DFT results

crystal & symmetry & system & theory & remark & distance from H to Ge (the nearest Ge among the neighbors of H and of its starting site) [Å] & distance from H to Ge (the 2nd to 4th nearest Ge among the neighbors of H and of its starting site) [Å] & distance from H to Ge (the 5th to 7th nearest Ge among the neighbors of H and of its starting site) [Å] \\
\hline
diamond-cubic Ge & Fd-3m & H on Ge's site, charge -3, H relaxed off the site, like an interstitial beside a vacancy & HSE & rough, as its electronic state depends on the k-points & 1.54 & 2.59 & 3.24 \\